First-principles data

* Si2N2O in Cmc21, -1.2% biaxial strain in the (010) plane: mBJ hole conductivity effective mass (directional harmonic mean) 3.175 m_e
* BiAsCr₂O₆ in R3: rVV10+U hole conductivity effective mass (directional harmonic mean) 1.158 m_e, maximum atom-resolved spin moment 2.970 μB
* WSe₂, atomically thin sheet, using the WS₂ cell parameters: PBEsol hole conductivity effective mass (directional harmonic mean) 0.515 m_e
* Cd4Pb2SeS5 in P3m1: PBE hole conductivity effective mass (directional harmonic mean) 1.228 m_e
* ScNbO₄ in P4̄m2: revPBE hole conductivity effective mass (directional harmonic mean) 1.256 m_e
* ZnTlAlO₄ in R3m: PBE (remark: doubtful) hole conductivity effective mass (directional harmonic mean) 2.136 m_e
* ordered Ge₀.₃Si₀.₇ in Imm2, -1.5% biaxial strain parallel to (001): r2SCAN hole conductivity effective mass (directional harmonic mean) 0.184 m_e, strain energy 5.180 meV/atom, average in-plane normal stress (+ tensile, − compressive) -2.713 GPa
* PbCd₄Se₅ in Imm2, +1.5% biaxial strain parallel to (010): WC hole conductivity effective mass (directional harmonic mean) 1.716 m_e
* YGaAl₄N₆ in Cm, using the ScGaAl₄N₆ cell parameters: rSCAN (remark: doubtful) hole conductivity effective mass (directional harmonic mean) 2.575 m_e
* Li₃Bi in P6₃/mmc: PBE hole conductivity effective mass (directional harmonic mean) 0.230 m_e
* HfWO5 in I4mm: r2SCAN (remark: doubtful) hole conductivity effective mass (directional harmonic mean) 1.583 m_e
* anatase TiO₂: LDA (VWN) hole conductivity effective mass (directional harmonic mean) 1.360 m_e; vs experiment: hole mass 0.8 m_e (anatase, 298 K)
* MgSiO₃ in R32: PBEsol+D3 (remark: doubtful) hole conductivity effective mass (directional harmonic mean) 2.671 m_e
* HfSnO₄ in P2₁/m: PBE (remark: doubtful) hole conductivity effective mass (directional harmonic mean) 4.235 m_e
* HfO2 in P42/nmc, at 8 GPa: PBEsol hole conductivity effective mass (directional harmonic mean) 1.008 m_e
* cubic WO₃, -0.5% biaxial strain parallel to (001): PBE (remark: doubtful) hole conductivity effective mass (directional harmonic mean) 1.738 m_e